First-principles data

With HSE06, we obtain for a neutral tungsten antisite on the zinc site in Nb-W-Zn compound Nb6WZn in I4/mmm, tetragonal (relative to the pure elements, supercell of 32 atoms) (remark: doubtful: it includes the strain energy of another functional's geometry) a defect formation energy of -0.8 eV.
Calculations on a neutral cobalt-site vacancy (next to 12 Ni) in Co-Ni compound Co3Ni7 in C2/m, monoclinic (30-atom simulation cell, Ni-rich chemical potentials) with PBEsol yield a defect formation energy of 1.5 eV.
With HSE06, we obtain for a neutral selenium-site vacancy (site 5 of 5) in Cd8S2Se5Te in Cm, monoclinic (relative to the pure elements, supercell of 32 atoms) a defect formation energy of 2.9 eV.
With PET-MAD-S 1.6 (machine-learned potential), we obtain for a neutral Al-on-Pt antisite in RhPtAl2 in Cmmm (32-atom cell, from the pure elements) a defect formation energy of 2.1 eV.
Calculations on a neutral oxygen-site vacancy (2-fold site) in K2BaMnV2O8 in P-3m1, trigonal (relative to the pure elements, supercell of 28 atoms) with r²SCAN yield a defect formation energy of 5.4 eV.
With PBEsol, we obtain for a neutral iridium antisite on the platinum site (next to 2 Ir and 10 Pt) in Ir-Pt compound IrPt7 in Fm-3m, cubic (32-atom simulation cell, Pt-rich chemical potentials) (remark: doubtful) a defect formation energy of -0.2 eV.
Calculations on a neutral O interstitial in HfTi3VN5 in Cm (30-atom cell, from the pure elements) with r²SCAN yield a defect formation energy of 1.1 eV.
Calculations on a neutral phosphorus-site vacancy (site 2 of 3) in ordered InP0.5As0.5 in Pmm2, orthorhombic (relative to the pure elements, supercell of 32 atoms) with optB88-vdW (remark: doubtful: it includes the strain energy of another functional's geometry) yield a defect formation energy of 1.9 eV.
With PBEsol, we obtain for a neutral magnesium-site vacancy in Mg-La-Pt compound Mg2LaPt2 in P4/mmm, tetragonal (relative to the pure elements, supercell of 30 atoms) a defect formation energy of 1.6 eV.
Calculations on a neutral zinc-site vacancy in Pt-Zn-In compound Pt9Zn2In in P4/mmm, tetragonal (relative to the pure elements, supercell of 24 atoms) with PET-OMat-S (machine-learned potential) yield a defect formation energy of 2.1 eV.
With PBEsol, we obtain for a neutral chromium-site vacancy in indium chromium nickel selenide InCr4NiSe8 in F-43m, cubic (relative to the pure elements, supercell of 28 atoms) (remark: doubtful) a defect formation energy of 1.6 eV.
With r²SCAN, we obtain for a neutral tin-site vacancy in Ba-Au-Al-Sn compound BaAu2AlSn in P4/nmm, tetragonal (relative to the pure elements, supercell of 30 atoms) a defect formation energy of 0.7 eV.
Calculations on a neutral copper interstitial in InAl4As4Sb in R3m, rhombohedral (relative to the pure elements, supercell of 40 atoms) with PBEsol yield a defect formation energy of 1.4 eV.
With HSE06, we obtain for neutral interstitial oxygen in magnesium zinc indium oxide MgZnIn4O8 in R3m, rhombohedral (relative to the pure elements, supercell of 28 atoms) a defect formation energy of 1.8 eV.
With HSE06, we obtain for a neutral indium-site vacancy in Sr-Pd-In compound Sr3Pd7In2 in C2/m, monoclinic (relative to the pure elements, supercell of 36 atoms) (remark: doubtful: it includes the strain energy of another functional's geometry) a defect formation energy of 1.3 eV.
With r²SCAN+D3(BJ), we obtain for a neutral titanium-site vacancy (site 3 of 3) in H2Ti6O13 in C2/m, monoclinic (relative to the pure elements, supercell of 42 atoms) (remark: doubtful: it includes the strain energy of another functional's geometry) a defect formation energy of 13.8 eV.
Calculations on a neutral zinc antisite on the cadmium site (site 1 of 3) in magnesium cadmium zinc selenide MgCd3Zn2Se6 in P3m1, trigonal (relative to the pure elements, supercell of 48 atoms) with HSE06 yield a defect formation energy of -0.2 eV.
With HSE06, we obtain for a neutral silicon-site vacancy (next to 3 C) in Si4C3Ge in Pmn21, orthorhombic (relative to the pure elements, supercell of 32 atoms) (remark: doubtful: it includes the strain energy of another functional's geometry) a defect formation energy of 1.0 eV.
With HSE06, we obtain for neutral interstitial antimony in BaMoSbO6 in P312, trigonal (relative to the pure elements, supercell of 27 atoms) (remark: doubtful: it includes the strain energy of another functional's geometry) a defect formation energy of 4.0 eV.
With MS-B86bl, we obtain for a neutral Pt interstitial in BaPt4Pd8 in C2/m (26-atom cell, from the pure elements) (remark: doubtful: it includes the strain energy of another functional's geometry) a defect formation energy of 1.8 eV.
With LDA, we obtain for a neutral silicon-site vacancy (site 2 of 9) in ordered Sn0.25Si0.75 in Pm, monoclinic (24-atom simulation cell, Si-rich chemical potentials) (remark: doubtful: it includes the strain energy of another functional's geometry) a defect formation energy of 1.3 eV.
With r²SCAN+D3(BJ), we obtain for a neutral carbon-site vacancy (site 1 of 2) in Si5C3 in I-42m, tetragonal (40-atom simulation cell, C-rich chemical potentials) a defect formation energy of 3.4 eV.
Calculations on a neutral In vacancy in InGaAl2N4 in Amm2 (32-atom cell, from the pure elements) with PET-OMat-S+D3(BJ) (machine-learned potential) yield a defect formation energy of 5.9 eV.
With HSE06, we obtain for a neutral iridium antisite on the vanadium site (site 2 of 5) in V-Mo-Ir compound V14MoIr in P4/mmm, tetragonal (relative to the pure elements, supercell of 32 atoms) (remark: doubtful: it includes the strain energy of another functional's geometry) a defect formation energy of -2.5 eV.